Computed values

| Crystal | Case | Method | Remark | Theoretical mean energy of the second-lowest majority-spin Mo d level in the gap (above the valence band edge) [eV] | Theoretical bottom of the second-lowest majority-spin Mo d level in the gap (above the valence band edge) [eV] | Theoretical top of the second-lowest majority-spin Mo d level in the gap (above the valence band edge) [eV] | Filling of the second-lowest majority-spin Mo d level in the gap [%] | Share on Mo of the second-lowest majority-spin Mo d level in the gap [%] |
|---|---|---|---|---|---|---|---|---|
| rutile GeO2 (P42/mnm) with Mo on 2.08% of the Ge sites (7.5×10²⁰ cm⁻³) | periodic array of neutral dopants, at the undoped r2SCAN lattice, no spin-orbit coupling | r²SCAN | not checked against measurements | 2.00 | 2.00 | 2.00 | 100 | 70 |